DFT results

crystal & symmetry & system & functional & remark & binding energy (positive if they attract) [eV] \\
\hline
NiAl & Pm-3m, No. 221 & off-center C_Ni paired with off-center O_Ni, CsCl-type structure, 108-site supercell, pair separation 2.79 Å (ideal site separation 4.05 Å), 2 shared host neighbours, C coordinated by 1 Ni and 4 Al, O by 4 Al and 1 Ni & PBEsol on rescaled r2SCAN geometries & not checked against measurements; the lone C has another site of nearly the same energy; may include binding to the vacancies beside the guests & 0.385 \\